HSE06 run on Al4RhIr2Ca in R-3m, (10-10) surface plane, 4.9-Å-thick slab finished: theoretical band gap = 0.00 eV
HSE06 run on ZnBaSe2 in P42/m, In substituting for Zn (InZn), 1 of 8 replaced finished: theoretical widest gap near the Fermi level = 1.960 eV, theoretical gap between filled and empty levels = 0.413 eV, net spin moment of the cell = 1 μB, largest spin moment on one atom = 0.197 μB